Formula; System; Theory; Remark; Piezoelectric tensor component e33 [C m⁻²]; Piezoelectric tensor component e31 [C m⁻²]; Piezoelectric tensor component e32 [C m⁻²]; Piezoelectric tensor component e15 [C m⁻²]; Piezoelectric tensor component e24 [C m⁻²]
Sr-doped polar orthorhombic ZrO₂ (Pca2₁) with Sr on 9.38% of cation sites and charge-compensating vacancies on 4.69% of O sites; stress-free, one quasi-random Zr29Sr3O61 cell, single domain, axis 1 the long one and 3 along the polarization as counted from fluorite; DFT (PBEsol); not checked against measurements; -1.11; 0.21; -0.93; 0.27; 0.77